Calculated properties

We ran HSE06 on Ta2W3Si10 (space group C2/m, No. 12) and found that its calculated electronic band gap is 0.0 eV.
We ran r²SCAN+rVV10 on Ta2Nb4GaAl3 (space group P21) and found that its calculated electronic band gap is 0.0 eV.
When RbNaMgBr2Cl2 (space group P2_1/c, No. 14) is calculated with DD-r²SCANH with spin-orbit coupling, the calculated electronic band gap is 6.9 eV.
We ran HSE06 on SrAc2O4 (space group I-42d, No. 122) and found that its calculated electronic band gap is 5.4 eV.
When CaV2O6 (space group P-3) is calculated with DD-r²SCANH, the calculated electronic band gap is 5.1 eV.
When BaSrPbSi3O9 (space group P-1) is calculated with r2SCAN, the calculated electronic band gap is 4.8 eV.
When Li3Ti4Pt4In3Sn (space group R3m, No. 160) is calculated with HSE06, the calculated electronic band gap is 1.3 eV.
When KAg3Sn4Ge3Si3As12 (space group P1) is calculated with HSE06, the calculated electronic band gap is 0.5 eV.